Calculations on NaCuSe (space group No. 129) (+2.4% uniaxial strain parallel to [110]) with PBEsol+D3(BJ) yield an E(ε) − E(0) of 1.682 meV/atom and a tension-positive uniaxial stress of 1.316 GPa.

Calculations on MgAl₃ (space group No. 65) ((001)-plane biaxial strain: +1.5%) with GGA-PBEsol (remark: doubtful) yield an E(ε) − E(0) of 2.171 meV/atom.

Calculations on Hf₂TiS₃Se₃ (space group No. 156) (biaxially strained by +2.4% in the (0001) plane, cell otherwise fixed) with PET-OMAD-S+D3(BJ) (machine-learned potential) yield an E(ε) − E(0) of 10.85 meV/atom and a half-trace of the in-plane stress tensor (compression negative) of 3.385 GPa.

Calculations on In₂GaSb₃ (space group No. 6) (-3% uniaxial strain parallel to [001]) with PET-OMat-S (machine-learned potential) yield an E(ε) − E(0) of 6.255 meV/atom and a tension-positive uniaxial stress of -1.936 GPa.

With r²SCAN, we obtain for Ni₂Cu₃ (space group No. 12) (-2% uniaxial strain parallel to [100]) an E(ε) − E(0) of 3.715 meV/atom and a tension-positive uniaxial stress of -5.458 GPa.

With PET-MAD-S 1.6 (machine-learned potential), we obtain for TaCu (space group No. 166) (biaxially strained by +2.25% in the (0001) plane, cell otherwise fixed) an E(ε) − E(0) of 16.52 meV/atom and a half-trace of the in-plane stress tensor (compression negative) of 6.766 GPa.

With PET-OMat-S (machine-learned potential), we obtain for MnFeSe₂ (space group No. 164) (-2.4% uniaxial strain parallel to [0001]) an E(ε) − E(0) of 4.465 meV/atom and a tension-positive uniaxial stress of -3.730 GPa.

With SevenNet-l3i5 (machine-learned potential), we obtain for SnSi₄C₅ (space group No. 160) ((0001)-plane biaxial strain: +1%) an E(ε) − E(0) of 3.455 meV/atom and a half-trace of the in-plane stress tensor (compression negative) of 4.728 GPa.

Calculations on CaMg₂As₂ (space group No. 164) ((0001)-plane biaxial strain: +1.6%) with PBE+D4 (remark: doubtful: the cell isn't fully relaxed) yield an E(ε) − E(0) of 4.703 meV/atom and a half-trace of the in-plane stress tensor (compression negative) of 1.887 GPa.

Calculations on thiospinel tricobalt tetrasulfide ((001)-plane biaxial strain: +2.25%) with MACE-MPA-0 (machine-learned potential) yield an E(ε) − E(0) of 9.262 meV/atom and a half-trace of the in-plane stress tensor (compression negative) of 4.406 GPa.

With PET-OMat-S (machine-learned potential), we obtain for Ta₂NbN₃ (space group No. 174) ((0001)-plane biaxial strain: -3.6%) an E(ε) − E(0) of 62.56 meV/atom and a half-trace of the in-plane stress tensor (compression negative) of -24.66 GPa.

With MACE-MPA-0 (machine-learned potential), we obtain for MgZnSi₂N₄ (space group No. 4) (-3% uniaxial strain parallel to [001]) an E(ε) − E(0) of 7.784 meV/atom and a tension-positive uniaxial stress of -7.809 GPa.

With PET-OMat-S (machine-learned potential), we obtain for HfZrTi₂Si₈ (space group No. 38) ((001)-plane biaxial strain: +2%) an E(ε) − E(0) of 10.39 meV/atom and a half-trace of the in-plane stress tensor (compression negative) of 5.232 GPa.

With LDA, we obtain for Sr₂CuO₂I₂ (space group No. 139) (-2.4% uniaxial strain parallel to [110]) an E(ε) − E(0) of 5.027 meV/atom.

With PET-OMAD-S (machine-learned potential), we obtain for Au₂In₃Sn (space group No. 160) (+1% uniaxial strain parallel to [1-100]) an E(ε) − E(0) of 0.231 meV/atom and a tension-positive uniaxial stress of 0.326 GPa.

Calculations on Zr₃Ti₃In₂C₂ (space group No. 115) ((001)-plane biaxial strain: +1.5%) with MACE-MPA-0 (machine-learned potential) yield an E(ε) − E(0) of 5.931 meV/atom and a half-trace of the in-plane stress tensor (compression negative) of 3.575 GPa.